Calculations on the reaction NH3(g) → N(surface) + 3/2 H2(g) on N-covered Rh(100) at a coverage of 3.5 N atoms/nm², starting from the clean surface (1.15 nm² surface cell) with rev-vdW-DF2//r2SCAN+rVV10 (remark: r2SCAN+rVV10 missed its lab check) yield a mean reaction energy (from zero up to this coverage) of 0.25 eV.